DFT results

Task: estimate the HSE06 result for CaMgGe$_{4}$O$_{10}$ (Pmc2$_{1}$, #26).
Answer: computed E$_{g}$ 4.67 eV

Q: What does r²SCAN+rVV10 give for a Sn atom occupying an Al lattice site (Sn$_{Al}$) (next to 2 Co and 6 Fe) in FeCoAl$_{2}$ (Pmma, #51) (1/16 substitution) (remark: doubtful: it includes the strain energy of another functional's geometry)?
A: The substitution energy is 1.35 eV.

Task: estimate the HSE06 result for a (10$\bar{1}$1)-oriented W$_{4}$Ni$_{9}$ surface (R$\bar{3}$m, #166) (7.9 Å thick).
Answer: work function 4.60 eV

Task: estimate the r²SCAN+D3(BJ) result for ZrSeTe (Cm, #8).
Answer: unit cell dimension a 14.72 Å, lattice parameter b 3.882 Å, c-axis length 13.48 Å, ρ 5.778 g/cm³, average nearest-neighbor distance ⟨d$_{NN}$⟩ 2.746 Å and β angle of the conventional unit cell 117.3 deg

Q: What does HSE12s give for a (11$\bar{2}$0)-oriented Ni$_{3}$Fe surface (R$\bar{3}$m, #166) (4.9 Å thick) (remark: doubtful: it includes the strain energy of another functional's geometry)?
A: The surface energy γ is 1.31 J m-2.

Task: estimate the r²SCAN+D3(BJ)-ATM result for a B atom occupying a Si lattice site (B$_{Si}$) in lanthanum oxyorthosilicate (P2$_{1}$/c, #14) (1/4 substitution).
Answer: net spin magnetisation per cell 1 Bohr magnetons and highest spin magnetic moment among all atomic sites 0.518 Bohr magnetons

Q: What does PBEsol give for Gd3Ag3SiGe2 (P-6)?
A: The DOS near E$_{F}$ (about ±0.4 eV) is 0.337 states/eV per atom, the spin polarization near the Fermi level is -31.71 %, the highest spin magnetic moment among all atomic sites is 6.997 Bohr magnetons and the energy relative to the composition-weighted average of GdAgSi and GdAgGe in their P$\bar{6}$2m forms is 0.733 meV per atom.

Task: estimate the PBEsol result for a neutral vacancy on the P sublattice (V$_{P}$) in NaBeP (P6$_{3}$/mmc, #194) (54-atom supercell, referenced to the pure elements).
Answer: E$_{form}$ 4.50 eV